Simulation summary

[HLE17] triclinic C₂₆H₁₀F₂N₄S₂ (space group P-1, triclinic) (remark: doubtful): hole effective mass (harmonic mean over directions) = 2.486 m_0
[rVV10] C24H12Cl4N4O2S8 (space group P-1): lowest optical-branch frequency at the BZ center (negative for an imaginary mode) = 33.96 cm-1
[SevenNet-0 (machine-learned potential)] rhombohedral magnesium tin nitride (space group R-3m, rhombohedral): volume per atom = 11.7 A^3/atom
[HSE] tetragonal FeHf₂PtSb₂ (space group I-42d, tetragonal), biaxial ε_∥ = -1.2%, (001) plane (remark: doubtful: the k-points may have missed a band edge, or a crossing of bands): electron effective mass m* = 1.17 m_0
[HSE06+D3(BJ)] monoclinic C₉H₃F₂NO₂S (space group C2/c, monoclinic) (remark: doubtful): hole effective mass (harmonic mean over directions) = 4.424 m_0
[r²SCAN] orthorhombic AlHf₂Nb (space group Cmcm, orthorhombic), uniaxial [001] strain of -2%: cell length a = 6.417 Å, b-axis length = 9.962 Å, c-axis length = 4.791 Å, ρ = 10.34 g/cm^3, mean NN distance = 2.897 Å, shortest center-to-vertex distance in the Hf coordination polyhedron = 2.883 Å
[HSE] orthorhombic lithium tetraselenophosphate (space group Pmn2₁, orthorhombic), biaxial ε_∥ = -0.8%, (010) plane: volume per atom = 23.0 A^3/atom
[HSE] hexagonal GeMgZn (space group P6₃/mmc, hexagonal): lowest optical-branch frequency at the BZ center (negative for an imaginary mode) = -90.63 cm-1
[r²SCAN] hcp Sc (space group P63/mmc): DOS near E_F (about ±0.4 eV) = 1.688 states/eV per atom
[HISS] tetragonal Li₁₀P₂Se₁₂Si (space group P4₂mc, tetragonal): computed smallest direct gap = 2.995 eV
[GGA-PBEsol] ilmenite nickel(II) titanate (space group R-3, rhombohedral) (remark: not the ground state): largest on-site spin moment = 1.506 Bohr magnetons; vs lab value: ordered moment = 2.2 μB (trigonal, for Ni, 4.2 K)
[PET-MAD-S 1.6 (machine-learned potential)] LaLiCu2Ni2 (space group P-3m1): volume per atom = 15.7 A^3/atom
[HSE] orthorhombic AgCu₃Ru₂ (space group Amm2, orthorhombic), uniaxial [001] strain of +3%: computed band-gap energy = 0.00 eV
[LC-ωPBE] tetragonal Bi₂NiRuTi₂ (space group I-42d, tetragonal), with the lattice vectors of Zr₂RuNiBi₂: computed band-gap energy = 4.28 eV
[GGA-PBEsol] monoclinic niobium diarsenide (space group C2/m, monoclinic), biaxial ε_∥ = -1.2%, (001) plane: energy difference ΔE with respect to the unstrained lattice = 5.125 meV per atom, half-trace of the in-plane stress tensor (compression negative) = -3.779 GPa
[r²SCAN] tetragonal CdSe₅Sn₄ (space group I4/m, tetragonal), biaxial ε_∥ = -0.75%, (001) plane (remark: doubtful: the cells may differ in a second way, such as a distortion that only some of them made, so their differences needn't come from the stated change): energy difference ΔE with respect to the unstrained lattice = -0.434 meV per atom, half-trace of the in-plane stress tensor (compression negative) = -0.990 GPa